First-principles data

Formula, Space group, Functional, Formation energy [eV/atom]
RbCsBr2, R-3m, PET-OMat-S (machine-learned potential), -1.89